Calculated properties

1. a-InGaZnO (In:Ga:Zn = 5:1:6), nearest metal to an H on metal at an O vacancy holding one H (charge -1; with two electrons trapped on metals): LAK on r2SCAN geometries (remark: such values missed their lab check, which had only other elements; a learned potential made the glass; most sites may ionize in a larger cell; some sites include a lasting rearrangement of the glass; most sites are probably less stable than at charge +1) absolute value of C_Q(¹¹⁵In), averaged over 8 In-occupied sites 248 MHz, lower end of the range of ¹¹⁵In C_Q magnitudes at 8 indium sites 126 MHz, magnitude of the ¹¹⁵In NQCC C_Q, highest of 8 In-occupied sites 343 MHz, ¹¹⁵In NQCC (C_Q) magnitude scatter (1σ, N = 8 In sites) 81 MHz
2. a-InGaZnO (In:Ga:Zn = 10:1:1), metal with a share of the trapped electrons at an O vacancy holding one H (charge -1; with two electrons trapped on metals): LAK on r2SCAN geometries (remark: such values missed their lab check, which had only other elements; a learned potential made the glass; most sites may ionize in a larger cell; some sites aren't minima in HSE06; some sites include a lasting rearrangement of the glass; most sites are probably less stable than at charge +1) absolute value of C_Q(¹¹⁵In), averaged over 33 In-occupied sites 240 MHz, lower end of the range of ¹¹⁵In C_Q magnitudes at 33 indium sites 95 MHz, magnitude of the ¹¹⁵In NQCC C_Q, highest of 33 In-occupied sites 473 MHz, ¹¹⁵In NQCC (C_Q) magnitude scatter (1σ, N = 33 In sites) 87 MHz, mean abs(C_Q) of ¹¹⁵In bonded to 3 O (6 sites) 233 MHz, average absolute quadrupolar coupling constant C_Q of In-115, 4 sites bonded to 3 O and 1 H 194 MHz